a collision-limit estimate on ωB97M-V//PBE0-D3(BJ) run on the gas-phase reaction InH2(CF3) → InH2 + CF3 (remark: not checked against measurements) finished: upper-limit estimate of log10(k_∞ / s⁻¹) at T = 200 °C = -12.9, upper-limit estimate of log10(k_∞ / s⁻¹) at T = 300 °C = -7.7, upper-limit estimate of log10(k_∞ / s⁻¹) at T = 400 °C = -4.0
r²SCAN on r²SCAN+rVV10 geometries run on 0.25 ML O(hcp)/Ru(0001)-(2×2), surface Ru atom (bonded to 9 Ru, and to N of the adsorbate; 1.2 Å below the adsorbate-free surface's top heavy atom) beside intact adsorbed N2H4, coverage 0.99 × 10¹⁴ cm⁻² finished: Bader atomic charge q(Ru) in the electronic ground state = 0.14 e, Bader charge of Ru with the core hole (hole charge included) = -0.17 e
HSE06 (partly with r²SCAN force constants) + T-matrix and Boltzmann transport run on 3C-SiC [F-43m], Ca on Si's site, charge -1, 1 unpaired electron, no free-carrier scattering, 1e20 defects/cm³ (remark: the same calculation in r2SCAN missed its lab check on dopants that give free carriers; leaves out scattering by the defect's spin or reorientation; from a small supercell, whose images affect the defect strongly) finished: average phonon-defect scattering rate at 2 THz due to the mass difference only = 0.012 ns⁻¹, average phonon-defect scattering rate at 3 THz due to the mass difference only = 0.071 ns⁻¹, average phonon-defect scattering rate at 4 THz due to the mass difference only = 0.27 ns⁻¹, average phonon-defect scattering rate at 6 THz due to the mass difference only = 2.3 ns⁻¹, average phonon-defect scattering rate at 8 THz due to the mass difference only = 17 ns⁻¹, average phonon-defect scattering rate at 12 THz due to the mass difference only = 20 ns⁻¹
PW6B95-D3(BJ)//ωB97X-D3(BJ) run on intermediate of the gas-phase oxidative addition Mo(CH2CHCH2)Cp(CO) + Si2H6 → Mo(CH2CHCH2)(SiH3)2Cp(CO), total spin 0, having both the existing and the new bonds (remark: not checked against measurements) finished: 298 K enthalpy referenced to the isolated reactants = -148.6 kJ mol⁻¹
harmonic transition-state theory on rev-vdW-DF2 run on reaction Co(Me-amd)* → Co(CH3NC(CH3)NCH2)* + H* on Al/Co-terminated CoAl(110), Me-amd: N,N'-dimethylacetamidinate (remark: this method missed its lab check on barriers) finished: log10 of the forward rate constant in s⁻¹ at 200 °C = 10.8, log10 of the forward rate constant in s⁻¹ at 300 °C = 11.2, log10 of the forward rate constant in s⁻¹ at 400 °C = 11.5
HSE06 run on an O vacancy near the interface of SiO2 on Si0.75Ge0.25(001) strained to Si, 0.2 Å into the Si0.75Ge0.25 from interface 2, at a site bonded to 2 Si, Fermi level at the VBM of Si0.75Ge0.25, against O2 molecules (remark: one site in one model; a charge may be bound only by the small cell; not checked against measurements) finished: defect formation energy in charge state +1 = 6.29 eV
r²SCAN run on asymmetric 43.1° grain boundary (3 -15 5)/(13 -9 3) (Σ37) in CsCl-type NiAl finished: excess volume divided by interface area, δV = 0.41 Å, minimum Al–Al separation = 2.59 Å, nearest-neighbor Al-Ni distance (shortest) = 2.30 Å, minimum Ni–Ni separation = 2.26 Å
ωB97X-D3(BJ) run on gaseous TiCl4(OMe2)⁺, doublet, cation of: tetrachloro(dimethyl ether)titanium finished: maximum Hirshfeld atomic spin population for Cl = 0.54, Hirshfeld spin population on the dimethyl ether ligand = 0.00